DFT results

ClFe2P, two-dimensional crystal / PBEsol / density of states N(E) averaged over approximately E_F ± 0.4 eV: 0.732 states/eV per atom / spin polarization around the Fermi energy: -9.37 %